First-principles data

With HSE, we obtain for the Mg(Hf)–Y(Hf) center in monoclinic hafnia a total magnetic moment in charge state 0 of 1 μB, a total magnetic moment in charge state -1 of 0 μB and a total magnetic moment in charge state -3 of 0 μB.